First-principles data

I4/mmm SnF4(001) on Fd-3m Ge(100); r2SCAN+rVV10 with HSE06 band edges; VBM of SnF4 relative to Ge -6.03 eV; CBM of SnF4 relative to Ge -1.15 eV
cubic calcium oxide (100)/pyroxene-type BiGaO3(001) heterointerface; r2SCAN+rVV10 with HSE06 band edges; VBM of CaO relative to BiGaO3 0.125 eV; CBM of CaO relative to BiGaO3 2.50 eV
P63mc PbI2(0001) [4H polytype] on R-3c Al2O3(0001); r2SCAN+rVV10 with HSE06 band edges; VBM of PbI2 relative to Al2O3 -0.140 eV; CBM of PbI2 relative to Al2O3 -6.14 eV
cubic lead fluoride (110)/cubic SnF3(100) heterointerface; r2SCAN+rVV10 with HSE06 band edges; VBM of PbF2 relative to SnF3 -0.653 eV; CBM of PbF2 relative to SnF3 0.804 eV
hexagonal sodium antimonide (10-11)/cubic boron nitride (110) heterointerface; r2SCAN+rVV10 with HSE06 band edges; VBM of Na3Sb relative to BN 3.53 eV; CBM of Na3Sb relative to BN -1.38 eV
orthorhombic antimony selenide (100)/cubic beryllium selenide (100) heterointerface; r2SCAN+rVV10 with HSE06 band edges; VBM of Sb2Se3 relative to BeSe -0.224 eV; CBM of Sb2Se3 relative to BeSe -2.22 eV
tetragonal SmSF(001)/cubic indium arsenide (100) heterointerface; r2SCAN+rVV10 with HSE06 band edges (remark: 4f levels left out); VBM of SmSF relative to InAs -2.12 eV; CBM of SmSF relative to InAs -0.371 eV
orthorhombic ScAlN2(100) [wurtzite (11-20)]/cubic indium antimonide (110) heterointerface; r2SCAN+rVV10 with HSE06 band edges; VBM of ScAlN2 relative to InSb -1.63 eV; CBM of ScAlN2 relative to InSb 2.49 eV
orthorhombic praseodymium scandate (100)/cubic gallium arsenide (110) heterointerface; r2SCAN+rVV10 with HSE06 band edges (remark: 4f levels left out); VBM of PrScO3 relative to GaAs -3.26 eV; CBM of PrScO3 relative to GaAs 1.50 eV
cubic calcium sulfide (100)/monoclinic alumina(100) heterointerface; r2SCAN+rVV10 with HSE06 band edges; VBM of CaS relative to Al2O3 2.76 eV; CBM of CaS relative to Al2O3 -0.481 eV
silica(100) [P41212]/cubic indium phosphide (110) heterointerface; r2SCAN+rVV10 with HSE06 band edges; VBM of SiO2 relative to InP -2.99 eV; CBM of SiO2 relative to InP 3.18 eV
cubic barium stannate (100)/orthorhombic perovskite potassium niobate (100) heterointerface; r2SCAN+rVV10 with HSE06 band edges; VBM of BaSnO3 relative to KNbO3 0.929 eV; CBM of BaSnO3 relative to KNbO3 0.223 eV
cubic barium zirconate (100)/tetragonal barium orthostannate (001) heterointerface; r2SCAN+rVV10 with HSE06 band edges; VBM of BaZrO3 relative to Ba2SnO4 0.127 eV; CBM of BaZrO3 relative to Ba2SnO4 0.384 eV
cubic lead fluoride (111)/cubic indium phosphide (111)A heterointerface, coincidence cell 3; r2SCAN+rVV10 with HSE06 band edges; VBM of PbF2 relative to InP -3.11 eV; CBM of PbF2 relative to InP 0.939 eV
cubic strontium fluoride (111)/rhombohedral RbNdS2(0001) heterointerface; r2SCAN+rVV10 with HSE06 band edges (remark: 4f levels left out); VBM of SrF2 relative to RbNdS2 -5.94 eV; CBM of SrF2 relative to RbNdS2 0.0515 eV
rhombohedral lanthanum aluminate (10-14)/monoclinic lanthanum disilicate (011) heterointerface; r2SCAN+rVV10 with HSE06 band edges; VBM of LaAlO3 relative to La2Si2O7 -0.175 eV; CBM of LaAlO3 relative to La2Si2O7 -1.88 eV
scheelite-type calcium tungstate (001)/orthorhombic GeAsSe(001) heterointerface; r2SCAN+rVV10 with HSE06 band edges; VBM of CaWO4 relative to GeAsSe -2.27 eV; CBM of CaWO4 relative to GeAsSe 1.04 eV
cubic beryllium selenide (100)/tetragonal Sm2O2Te(101) heterointerface; r2SCAN+rVV10 with HSE06 band edges (remark: 4f levels left out); VBM of BeSe relative to Sm2O2Te -0.152 eV; CBM of BeSe relative to Sm2O2Te 1.16 eV
Fm-3m Li2S(110) on R-3m RbErS2(10-14), fit 2; r2SCAN+rVV10 with HSE06 band edges (remark: 4f levels left out); VBM of Li2S relative to RbErS2 -0.323 eV; CBM of Li2S relative to RbErS2 0.839 eV
hexagonal silicon nitride (0001)/cubic aluminum phosphide (111)A heterointerface; r2SCAN+rVV10 with HSE06 band edges; VBM of Si3N4 relative to AlP -0.120 eV; CBM of Si3N4 relative to AlP 3.41 eV
cubic gallium arsenide (110)/hexagonal molybdenum diselenide (0001) heterointerface; r2SCAN+rVV10 with HSE06 band edges; VBM of GaAs relative to MoSe2 0.128 eV; CBM of GaAs relative to MoSe2 0.0321 eV
cubic strontium fluoride (111)/tetragonal digallium pentatelluride (100) heterointerface; r2SCAN+rVV10 with HSE06 band edges; VBM of SrF2 relative to Ga2Te5 -3.59 eV; CBM of SrF2 relative to Ga2Te5 3.99 eV
cubic rubidium fluoride (100)/cubic copper niobium selenide (100) heterointerface; r2SCAN+rVV10 with HSE06 band edges; VBM of RbF relative to Cu3NbSe4 -2.94 eV; CBM of RbF relative to Cu3NbSe4 2.65 eV
titanium dioxide (110) [P42/mnm]/zircon-type hafnium silicate (100) heterointerface; r2SCAN+rVV10 with HSE06 band edges; VBM of TiO2 relative to HfSiO4 1.60 eV; CBM of TiO2 relative to HfSiO4 -2.32 eV